Calculated properties

Task: estimate the DFT-r2SCAN result for Cr3SnC6SbTe2 (P3m1, no. 156).
Answer: formation energy -0.08 eV per atom

Q: What does DFT-r2SCAN give for Zr4C2ON (R-3m, no. 166)?
A: The density is 6.90 g/cm³, the energy above competing phases is 32 meV/atom, the cohesive energy is 7.44 eV/atom and the states at Fermi level is 0.32 per eV per atom.

Task: estimate the DFT-r2SCAN result for tetragonal zircon BiVO4 (I41/amd).
Answer: bulk modulus 125 GPa
In experiments on BiVO4 (C2/c), the bulk modulus is 150 GPa.

Task: estimate the the study of doping limits (r2SCAN, against HSE06's band edges) result for K2O2 (Cmce).
Answer: p-type doping limit above the valence-band top -0.18 eV

Q: What does r2SCAN+U give for CaFe2Sb2(PO4)6 (R-3, no. 148)?
A: The magnetic moment is 0.00 μB per atom.

Task: estimate the DFT-HSE06 result for Tl6La4TiTa4O21 (P4/m, no. 83).
Answer: theoretical band gap 3.07 eV

Q: What does DFT-r2SCAN give for a (112)-oriented ordered MgSn0.5Si0.5N2 surface (I-42m, no. 121) (remark: may be polar)?
A: The surface energy is 2.38 J/m².

Q: What does DFT-r2SCAN give for a (0001)-oriented Ti3Au2N2 surface (R-3m, no. 166)?
A: The work function is 4.09 eV.

Q: What does DFT-r2SCAN give for Ga2GeO5 (P2/m, no. 10)?
A: The bulk modulus is 127 GPa.

Q: What does r2SCAN+rVV10 give for Ca5Cu2Ga2As4S2 (R3m, no. 160)?
A: The magnetic moment is 0.00 μB per atom.

Task: estimate the DFT-r2SCAN result for KTa4Si8N16 (P-6m2, no. 187).
Answer: magnetic moment 0.00 μB per atom

Q: What does DFT-r2SCAN give for CuMnS2 (I-42d, no. 122)?
A: The bulk modulus is 74 GPa.

Q: What does r2SCAN+rVV10 give for CsRbC2O4 (Pmc21)?
A: The volume is 16.9 Å³ per atom.

Task: estimate the r2SCAN+rVV10 result for MgBe2N2 (P-3m1, no. 164).
Answer: bulk modulus 200 GPa

Q: What does r2SCAN+rVV10 give for germanium ditelluride (P-3m1, no. 164)?
A: The formation energy is 0.05 eV per atom.

Task: estimate the DFT-r2SCAN result for NaTaN2 (I-42d, no. 122).
Answer: theoretical band gap 3.12 eV